- reactant complex of the gas-phase protolysis Ru(acac)2(CO)2 + H2O2 → Ru(acac)(OOH)(CO)2 + Hacac, singlet; Hacac: acetylacetone (enol), acac: acetylacetonate: ωB97X-D3(BJ) H-O distance (bond that the reaction forms) 1.85 Å, H-O Mayer bond order (bond that the reaction forms) 0.04
- Hf(CH3O)4 + N2H4 → Hf(NH2NH)(CH3O)3 + CH3OH TS (protolysis, gas phase), on the S = 0 spin surface: ωB97X-D3(BJ) H-O distance (forming bond) 1.19 Å, H-O Mayer bond order (forming bond) 0.52